Computed values

An ordered monolayer of the alkyne C6H10 (R-C≡CH → RCC* + ½ H2, R = butyl) on Ir(111) (clean surface) (4.49 molecules per nm², 2 per cell) was studied in rev-vdW-DF2 (remark: not checked against measurements; a thicker slab probably binds a little more strongly), where its energy change per molecule on reaction of the gas with the uncoated surface (negative if energy is released) equals -1.84 eV and its energy change per unit area on reaction of the gas with the uncoated surface (negative if energy is released) equals -8.2 eV/nm².
polar orthorhombic (Pca21) ZrO2 ((011) film at +2% biaxial strain, uniform polarization reversal through the tetragonal structure) was studied in DFT-LDA (remark: the same calculation in r2SCAN+rVV10 missed its lab check; real films switch at far lower fields), where its intrinsic coercive field from max. dE/dP along the path, forward switching equals 10.8 MV/cm and its Ec,int from the path's maximum slope, backward direction equals 10.9 MV/cm.
Within LAK on r2SCAN geometries, the 36 In atoms in amorphous indium gallium oxide with an atomic In:Ga ratio of 1:1 (defect-free, quenched sample 7) (remark: such values missed their lab check, which had only other elements; a learned potential made the glass) is found to have a mean absolute ¹¹⁵In quadrupolar coupling constant C_Q over all sites of 215 MHz, a mean absolute ¹¹⁵In C_Q of the 16 InO5 sites of 225 MHz and a mean absolute ¹¹⁵In C_Q of the 19 InO6 sites of 201 MHz.
Within RPBE ΔSCF on r2SCAN+rVV10 geometries, an F atom (bonded to C; one of 6 alike) of intact adsorbed hexafluoroacetylacetone (enol) on bare Ta(110) (coverage 0.81 per nm²) (remark: not checked against measurements) is found to have a core-level F 1s binding-energy shift (relative to F bonded to C in gaseous Hhfac, a mean over 6 such atoms, after adding the adsorbate-free surface's work function) of -1.95 eV.
Within TASK on r2SCAN geometries, MgZnO2 in space group Pmc2₁ doped to 2.6×10²¹ cm⁻³ with H on the O sublattice (6.25% of sites) (ordered alloy, periodic array of neutral dopants, site beside 2 Mg and 2 Zn, at the undoped r2SCAN lattice, site symmetry m, no spin-orbit coupling) (remark: the same calculation in HSE06 missed its lab check; another form is close in energy, and other methods may prefer it) is found to have a theoretical energy gap change due to doping, between the band edges of host character of 0.382 eV.
The etch step (*Ge)2(*GeH)GeH + HCl(g) → (*Ge)2GeHCl + *GeH2 (HCl breaking the Ge-Ge dimer bond) on hydrogen-passivated Ge(100)-2×1 surface with one hydrogen atom on each dimer atom (1.28 nm² cell) was studied in r2SCAN+rVV10, where its zero-point vibrational energy (ZPVE) correction to the barrier height from the adsorbed state equals -0.07 eV and its ZPE correction to the reactant adsorption energy equals 0.03 eV.
the gas-phase dissociation S(NHMe)(NEtMe) → S(NHMe) + NEtMe was studied in CCSD(T)//ωB97X-D3(BJ) (remark: not checked against measurements), where its bond strength (BDE, 0 K) equals 2.16 eV.
Within r2SCAN+rVV10, a surface O atom (bonded to 2 Ti, and to Si of the adsorbate; 0.1 Å above the adsorbate-free surface's top heavy atom) beside reacted SiMe3Cl (split into C3H9Si (on O) and Cl (on Ti)) on pristine rutile TiO2(110) (coverage 0.87 per nm²) (remark: other products may be lower) is found to have a length of the O–Ti bond of 2.02 Å and an oxygen–silicon bond distance to the adsorbate of 1.70 Å.